SrCuO2 (Cmcm), Ru substituting for Cu, 1 in 8 / HSE06 / density of electronic states g(E) within roughly 0.4 eV on either side of the Fermi level: 0.077 states/eV per atom / largest local spin magnetic moment μ_spin: 1.907 μ_B
MnNiSe2 (P-3m1), neutral Ar interstitial, 36-atom cell / r2SCAN+rVV10 (remark: doubtful: the cells may be in different spin or electronic states, so their differences needn't come from the stated change) / net spin magnetization integrated over the cell: 34.63 μ_B
intermetallic MgYNi2Ga2(10-10) (#164), 10.8 Å film / PBEsol / surface energy per unit area: 1.87 J/m²
strontium iron niobium oxide (Sr2FeNbO6) (#14), neutral strontium vacancy (V(Sr)), 40-atom cell / HSE06 (remark: not the ground state) / calculated E_gap (HOMO-LUMO): 0.000 eV
intermetallic Ru4Ni3(100) (#12), 8.5 Å film / PBEsol / density of electronic states g(E) within roughly 0.2 eV on either side of the Fermi level: 1.427 states/eV per atom
BeNaAgSnSe4 (#82) / MS0 / V/N: 25.3 Å³/atom
HfPTe(010) (#71), 11.1 Å film / MACE-MPA-0 (machine-learned potential) / surface energy per unit area: 0.23 J/m²
potassium silver chloride (K4AgCl5) (#79), (110) surface plane, 13.5 Å film / r²SCAN / electron affinity (EA): 1.09 eV
Ta2WTe4S2 (#8) / r2SCAN+D3(BJ) / V/N: 24.2 Å³/atom
Sc2VAsO8 (I-4m2) / DSH / median optical transition energy E_med: 10.38 eV
Ca5S4Se (C2/m), (010) surface, 4.0 Å film / HSE06 / VBM depth below vacuum: 5.53 eV
CsICl6(11-20) (#166), 20.0 Å film / PBEsol / electron affinity (EA): 5.07 eV
Ta2TiPt2Se10 (Cm), sheet, 2 layers / HSE06+D3(BJ) / density of electronic states g(E) within roughly 0.2 eV on either side of the Fermi level: 0.177 states/eV per atom
yttrium palladium telluride (Y5PdTe4) (#87), (100) surface plane, 9.5 Å film / r²SCAN (remark: doubtful) / density of electronic states g(E) within roughly 0.2 eV on either side of the Fermi level: 0.691 states/eV per atom
intermetallic ZrVRh6 (#123), tungsten-on-vanadium substitution (W(V)), 1 in 4 / PET-OMat-S (machine-learned potential) / substitution energy: 0.31 eV
ytterbium nickel silicide (YbNi2Si2) (#139), silver-on-nickel substitution (Ag(Ni)), 1 in 10 / HSE12 / density of electronic states g(E) within roughly 0.4 eV on either side of the Fermi level: 0.436 states/eV per atom
intermetallic TiPd2 (#139), antimony-on-palladium substitution (Sb(Pd)), 1 in 18 / HSE06 (remark: doubtful: it includes the strain energy of another functional's geometry) / substitution energy: -0.48 eV
YMoN3 (Pmc21), (110) surface, 12.1 Å film / HSE06 / electron affinity (EA): 4.33 eV
strontium indium arsenide (Sr3In2As4) (#12) / r²SCAN / directionally averaged hole effective mass (harmonic mean): 0.400 m_0
zirconium gold germanide (ZrAuGe2) (#123), palladium-on-gold substitution (Pd(Au)), 1 in 8 / r2SCAN+SOC (remark: doubtful: it includes the strain energy of another functional's geometry) / substitution energy: -0.77 eV
intermetallic Co2Zn2Ga(100) (#127), 11.8 Å film / AM05 / net magnetization: 0.14 Bohr magnetons per atom
intermetallic CoPdNi2 (#160) / PBEsol+DMFT / max. long-lived d moment (PM state): 1.190 μ_B / maximum short-time (τ = 0) d-shell moment: 1.756 μ_B / quasi-particle mass in units of the bare band mass: 2.584
CdZn3S2Te2 (P3m1), (11-20) surface, 4.1 Å film / r²SCAN / electron affinity (EA): 3.08 eV
Ta2Nb4CN5(100) (#12), 11.3 Å film / MS-B86bl / density of electronic states g(E) within roughly 0.2 eV on either side of the Fermi level: 0.305 states/eV per atom
lithium oxide (LiO2) (#14), fluorine-on-oxygen substitution (F(O)) (4-fold site), 1 in 32 / DD-RSH-CAM (remark: doubtful) / calculated widest band gap in the vicinity of the Fermi level: 3.049 eV / calculated E_gap (HOMO-LUMO): 3.049 eV / net spin magnetization integrated over the cell: 1 μ_B
strontium titanium oxide (Sr6TiO8) (#225) / r²SCAN / calculated band gap E_g: 3.70 eV
V3Mo3Si2 (R32), (10-10) surface, 9.7 Å film / vdW-DF3-opt2 (remark: doubtful: it includes the strain energy of another functional's geometry) / surface energy per unit area: 3.13 J/m²
In4P2AsSb (#8), selenium-on-arsenic substitution (Se(As)) (site 2 of 2), 1 in 4 / HSE06 (remark: doubtful) / substitution energy: 0.18 eV
Al4SeS3Cl4 (#156) / r2SCAN+D3(BJ) / enthalpy of formation: -1.49 eV per atom
SnSe2, sheet / HSE06 / calculated widest band gap in the vicinity of the Fermi level: 1.483 eV / calculated E_gap (HOMO-LUMO): 1.483 eV
intermetallic Ti6InBi (#200), neutral bismuth-on-titanium antisite (Bi(Ti)), 32-atom cell, from the pure elements / r2SCAN+D3(BJ)-ATM / E_form: 0.73 eV
beryllium lead zinc sulfide (BePbZn6S8) (#8), neutral beryllium-on-zinc antisite (Be(Zn)) (site 1 of 6), 32-atom cell, from the pure elements / r2SCAN+rVV10 / E_form: -0.07 eV